DFT results

PET-OMat-S (machine-learned potential) gives SrAlInSnO6 in R3, no. 146 ((11-20) plane strained biaxially by +1%) an energy relative to the unstrained cell of 1.636 meV/atom and a mean in-plane stress, positive in tension of 1.763 GPa.